DFT results

dissociative electron attachment to gas-phase Ga(OAc)3 forming OAc⁻ and Ga(OAc)2; PBE0-D3(BJ)//ωB97X-D3(BJ) (remark: not checked against measurements); thermodynamic threshold energy at 0 K: 1.34 eV
gas-phase dissociative ionization e⁻ + MnCp(OH) → MnCp + OH⁺ + 2 e⁻; PBE0-D3(BJ)//ωB97X-D3(BJ) (remark: not checked against measurements); thermodynamic threshold energy at 0 K: 16.98 eV
electron-impact ion-pair formation from gas-phase BOF2 giving BOF⁺ and F⁻; ωB97M-V//ωB97X-D3(BJ) (remark: not checked against measurements); thermodynamic threshold energy at 0 K: 12.73 eV
gas-phase dissociative electron attachment e⁻ + MoPhF5 → MoPhF4⁻ + F; ωB97M-V//ωB97X-D3(BJ) (remark: not checked against measurements); thermodynamic threshold energy at 0 K: -0.06 eV
ion-pair production in the gas phase (e + SbO2(OH) → SbO2⁺ + OH⁻ + e); ωB97M-V//ωB97X-D3(BJ) (remark: not checked against measurements; unsure, as CCSD(T) disagrees; a ground state's spin is unsure); thermodynamic threshold energy at 0 K: 11.04 eV
reaction MoF5Cl(g) + e⁻ → MoF5⁻(g) + Cl(g); ωB97M-V//ωB97X-D3(BJ) (remark: not checked against measurements); thermodynamic threshold energy at 0 K: -1.53 eV
fragmentation of an isolated Nb(SiH3)F4 molecule into NbF4⁻ and SiH3 upon electron attachment; ωB97M-V//ωB97X-D3(BJ) (remark: not checked against measurements); thermodynamic threshold energy at 0 K: 0.09 eV
appearance of O⁺ from gaseous InO2 under electron impact (co-products: InO + 2 e⁻); CCSD(T)//ωB97X-D3(BJ) (remark: not checked against measurements); thermodynamic threshold energy at 0 K: 15.94 eV
gas-phase ion-pair formation e⁻ + HfCl2(OMe)2 → HfCl2(OMe)⁺ + OCH3⁻ + e⁻; ωB97M-V//ωB97X-D3(BJ) (remark: not checked against measurements); thermodynamic threshold energy at 0 K: 10.88 eV
gas-phase ion-pair formation e⁻ + AsH2(vinyl) → AsH2⁻ + C2H3⁺ + e⁻; r2SCAN-D4//ωB97X-D3(BJ) (remark: not checked against measurements); thermodynamic threshold energy at 0 K: 10.41 eV
appearance of I⁺ from gaseous GeFI2 under electron impact (co-products: GeFI + 2 e⁻); ωB97M-V//ωB97X-D3(BJ) (remark: not checked against measurements); thermodynamic threshold energy at 0 K: 11.04 eV
gas-phase dissociative electron attachment e⁻ + AcOtBu → (CH3)3COC(O)CH2⁻ + H, parent molecule: tert-butyl acetate; ωB97M-V//ωB97X-D3(BJ) (remark: not checked against measurements); thermodynamic threshold energy at 0 K: 2.52 eV
gas-phase dissociative ionization e⁻ + GeMeCl → GeMe + Cl⁺ + 2 e⁻; ωB97M-V//ωB97X-D3(BJ) (remark: not checked against measurements); thermodynamic threshold energy at 0 K: 17.16 eV
ion-pair production in the gas phase (e + RuCl(OH) → RuCl⁺ + OH⁻ + e); PBE0-D3(BJ)//ωB97X-D3(BJ) (remark: not checked against measurements); thermodynamic threshold energy at 0 K: 10.31 eV
gas-phase ion-pair formation e⁻ + WPhF5 → WPhF4⁺ + F⁻ + e⁻; r2SCAN-D4//ωB97X-D3(BJ) (remark: not checked against measurements); thermodynamic threshold energy at 0 K: 8.68 eV
the gas-phase dissociative ionization e⁻ + NiF(acac) → NiF + acac⁺ (rearranged) + 2 e⁻, acac: acetylacetonato; B2GP-PLYP-D3(BJ)//ωB97X-D3(BJ) (remark: not checked against measurements); thermodynamic threshold energy at 0 K: 12.34 eV
the gas-phase dissociative electron attachment e⁻ + Si(O)MeCl → SiMeCl + O⁻; r2SCAN-D4//ωB97X-D3(BJ) (remark: not checked against measurements); thermodynamic threshold energy at 0 K: 4.81 eV
gas-phase dissociative ionization e⁻ + TiEtCl → TiEt + Cl⁺ + 2 e⁻; B2GP-PLYP-D3(BJ)//ωB97X-D3(BJ) (remark: not checked against measurements); thermodynamic threshold energy at 0 K: 17.95 eV
the gas-phase dissociative ionization e⁻ + Ge(O)Me2 → GeMe2 + O⁺ + 2 e⁻; ωB97M-V//ωB97X-D3(BJ) (remark: not checked against measurements; a structure keeps a stray imaginary mode); thermodynamic threshold energy at 0 K: 18.45 eV
the gas-phase dissociative electron attachment e⁻ + ReO2 → ReO⁻ + O; PBE0-D3(BJ)//ωB97X-D3(BJ) (remark: not checked against measurements); thermodynamic threshold energy at 0 K: 5.20 eV
appearance of O⁺ from gaseous POCl3 under electron impact (co-products: PCl3 + 2 e⁻); r2SCAN-D4//ωB97X-D3(BJ) (remark: not checked against measurements); thermodynamic threshold energy at 0 K: 19.03 eV
the gas-phase dissociative ionization e⁻ + c-C5HF7 → C5F7 (SMILES FC1=[C]C(F)(F)C(F)(F)C1(F)F) + H⁺ + 2 e⁻, parent molecule: 1,3,3,4,4,5,5-heptafluorocyclopentene; PBE0-D3(BJ)//ωB97X-D3(BJ); thermodynamic threshold energy at 0 K: 18.58 eV
the gas-phase dissociative electron attachment e⁻ + Ir(iPr-amd)(CO) → Ir(CO)⁻ + iPr-amd, iPr-amd: N,N'-diisopropylacetamidinato; PBE0-D3(BJ)//ωB97X-D3(BJ) (remark: not checked against measurements); thermodynamic threshold energy at 0 K: 2.47 eV
gas-phase electron-impact dissociative ionization e + C2H5I → CH2I⁺ + CH3 + 2e, parent molecule: iodoethane; ωB97M-V//ωB97X-D3(BJ); thermodynamic threshold energy at 0 K: 12.18 eV
electron-impact ion-pair formation from gas-phase YH3 giving YH2⁺ and H⁻; B2GP-PLYP-D3(BJ)//ωB97X-D3(BJ) (remark: not checked against measurements); thermodynamic threshold energy at 0 K: 8.65 eV
gas-phase dissociative electron attachment e⁻ + LaH(NHMe)2 → La(NHMe)2 + H⁻; PBE0-D3(BJ)//ωB97X-D3(BJ) (remark: not checked against measurements); thermodynamic threshold energy at 0 K: 2.18 eV
gas-phase DEA channel CF3OCF=CF2 + e⁻ → CF3OCCF2⁻ + F, parent molecule: perfluoro(methyl vinyl ether); r2SCAN-D4//ωB97X-D3(BJ) (remark: not checked against measurements); thermodynamic threshold energy at 0 K: 2.59 eV
gas-phase dissociative ionization e⁻ + Ru(EtCp)2 → Ru(EtCp)⁺ + EtCp + 2 e⁻; PBE0-D3(BJ)//ωB97X-D3(BJ) (remark: not checked against measurements); thermodynamic threshold energy at 0 K: 11.35 eV
dissociative (e,2e) ionization of gas-phase CF3CH2I to CH2I⁺ and neutral CF3, parent molecule: 1,1,1-trifluoro-2-iodoethane; CCSD(T)//ωB97X-D3(BJ); thermodynamic threshold energy at 0 K: 12.38 eV
reaction GeHFCl(g) + e⁻ → GeFCl⁻(g) + H(g); ωB97M-V//ωB97X-D3(BJ) (remark: not checked against measurements); thermodynamic threshold energy at 0 K: 0.00 eV
O-atom loss on electron ionization of gaseous Re(O)H (products: ReH⁺ + O + 2 e⁻); B2GP-PLYP-D3(BJ)//ωB97X-D3(BJ) (remark: not checked against measurements; includes a large, rough spin-orbit shift; a ground state's spin is unsure); thermodynamic threshold energy at 0 K: 14.03 eV
the gas-phase ion-pair formation e⁻ + TiCpBr2 → TiBr2⁺ + Cp⁻ + e⁻; ωB97M-V//ωB97X-D3(BJ) (remark: not checked against measurements); thermodynamic threshold energy at 0 K: 10.23 eV